formula	symmetry	case	method	remark	result
zinc blende AlP	-	-1.2% isotropic strain within the (110) plane	GFN1-xTB (tight binding)	-	minimum optical phonon frequency ω_min at the Γ point (imaginary modes negative) 373.9 cm^-1
CsSe2O6	Fd-3m, cubic	-	MACE-MPA-0 (machine-learned potential)	-	minimum optical phonon frequency ω_min at the Γ point (imaginary modes negative) -216.8 cm^-1
cristobalite-type BAsO4	-	-	PBE	-	minimum optical phonon frequency ω_min at the Γ point (imaginary modes negative) 199.9 cm^-1
CaPbZrHfO6	I-4, tetragonal	-	MACE-MPA-0+D3(BJ) (machine-learned potential)	-	minimum optical phonon frequency ω_min at the Γ point (imaginary modes negative) -128.0 cm^-1
wurtzite AlAs	-	-	PBEsol	-	minimum optical phonon frequency ω_min at the Γ point (imaginary modes negative) 67.08 cm^-1
ordered AlP0.2As0.8	Cm, monoclinic	-	MACE-MPA-0 (machine-learned potential)	-	minimum optical phonon frequency ω_min at the Γ point (imaginary modes negative) 93.16 cm^-1
Ag2PbSnTe4	I-4, tetragonal	-	PET-OMAD-S (machine-learned potential)	-	minimum optical phonon frequency ω_min at the Γ point (imaginary modes negative) 16.35 cm^-1
NbAl5	P6322, hexagonal	uniaxial [0001] strain of +1.6%, laterally clamped	PET-MAD-S 1.6 (machine-learned potential)	-	minimum optical phonon frequency ω_min at the Γ point (imaginary modes negative) 119.3 cm^-1
ordered AlP0.5Sb0.5	P3m1, trigonal	uniaxial [11-20] strain of -1.5%, laterally clamped	r2SCAN	-	minimum optical phonon frequency ω_min at the Γ point (imaginary modes negative) 74.57 cm^-1
Cs2NbPAs	Immm	-	SevenNet-l3i5 (machine-learned potential)	doubtful: it relaxed to a cell whose proportions differ from the given one's by over 8%	minimum optical phonon frequency ω_min at the Γ point (imaginary modes negative) -46.98 cm^-1
trigonal BaSi2	-	-	PBEsol	-	minimum optical phonon frequency ω_min at the Γ point (imaginary modes negative) 143.7 cm^-1
ordered Sr0.5Ca0.5ZrO3	P4/mmm, tetragonal	-	SevenNet-0 (machine-learned potential)	-	minimum optical phonon frequency ω_min at the Γ point (imaginary modes negative) -148.1 cm^-1
AlGa2P3	I-4m2, tetragonal	+3% biaxial strain parallel to (001), zero out-of-plane strain	PBEsol	-	minimum optical phonon frequency ω_min at the Γ point (imaginary modes negative) 95.95 cm^-1; mean high-frequency relative permittivity 10.24; orientationally averaged refractive index in the long-wavelength limit 3.200
β-LiAl	Fd-3m, cubic	-1.5% isotropic strain within the (001) plane	SevenNet-l3i5 (machine-learned potential)	-	minimum optical phonon frequency ω_min at the Γ point (imaginary modes negative) 225.9 cm^-1
Nb2O5	C2/m, monoclinic	-	PET-OMat-S (machine-learned potential)	-	minimum optical phonon frequency ω_min at the Γ point (imaginary modes negative) 71.66 cm^-1
Al2PAs	Pmn21	on the lattice of Ga2PAs	PBEsol	-	minimum optical phonon frequency ω_min at the Γ point (imaginary modes negative) 69.24 cm^-1; mean high-frequency relative permittivity 8.958; orientationally averaged refractive index in the long-wavelength limit 2.993
Zr4Mo2ON	P-3m1	-	PET-MAD-S 1.6 (machine-learned potential)	-	minimum optical phonon frequency ω_min at the Γ point (imaginary modes negative) -83.48 cm^-1
VCr2Sn	Fm-3m, cubic	-	PBEsol	doubtful	minimum optical phonon frequency ω_min at the Γ point (imaginary modes negative) 190.4 cm^-1
Co2NiIn3	P-3m1	-	PET-OMat-S (machine-learned potential)	-	minimum optical phonon frequency ω_min at the Γ point (imaginary modes negative) 101.9 cm^-1
NiCu2	Fm-3m, cubic	-	PBEsol	-	minimum optical phonon frequency ω_min at the Γ point (imaginary modes negative) 191.9 cm^-1
Hf8Al4CN3	P-3m1, trigonal	-	PET-OMat-S (machine-learned potential)	-	minimum optical phonon frequency ω_min at the Γ point (imaginary modes negative) 34.53 cm^-1
ordered In0.5Al0.5N	P3m1, trigonal	external pressure of 1.5 GPa	PBEsol	-	minimum optical phonon frequency ω_min at the Γ point (imaginary modes negative) 141.5 cm^-1
C	Fd-3m, cubic	+1.2% isotropic strain within the (001) plane	vdW-DF-cx	-	minimum optical phonon frequency ω_min at the Γ point (imaginary modes negative) 1268 cm^-1
AuCu3-type LaSn3	-	uniaxial [001] strain of +2.25%, laterally clamped	LDA	-	minimum optical phonon frequency ω_min at the Γ point (imaginary modes negative) 42.78 cm^-1
GeSSe	-	sheet, +1.2% uniaxial strain in its plane, at right angles to a shortest lattice vector	CHGNet 0.3.0 (machine-learned potential)	-	minimum optical phonon frequency ω_min at the Γ point (imaginary modes negative) 68.17 cm^-1
Ge5SiN8	I-4	-	PET-OMat-S (machine-learned potential)	-	minimum optical phonon frequency ω_min at the Γ point (imaginary modes negative) 153.4 cm^-1
SrScGeH	P-6m2, hexagonal	-	r2SCAN	-	minimum optical phonon frequency ω_min at the Γ point (imaginary modes negative) 94.63 cm^-1
CsGeCl3	R3m, rhombohedral	-	PBEsol	-	minimum optical phonon frequency ω_min at the Γ point (imaginary modes negative) 45.39 cm^-1
ZrGeSiN4	Cm, monoclinic	-	PBEsol	-	minimum optical phonon frequency ω_min at the Γ point (imaginary modes negative) -47.59 cm^-1
Ga3AlN3P	P3m1	-	PET-MAD-S 1.6 (machine-learned potential)	-	minimum optical phonon frequency ω_min at the Γ point (imaginary modes negative) 87.72 cm^-1
Ta2Nb2CN3	I4/mmm	-	PET-OMAD-S (machine-learned potential)	-	minimum optical phonon frequency ω_min at the Γ point (imaginary modes negative) -152.3 cm^-1
ordered Si0.5Ge0.25Sn0.25	Pmm2, orthorhombic	+2% isotropic strain within the (001) plane	PET-MAD-S 1.6 (machine-learned potential)	-	minimum optical phonon frequency ω_min at the Γ point (imaginary modes negative) 94.48 cm^-1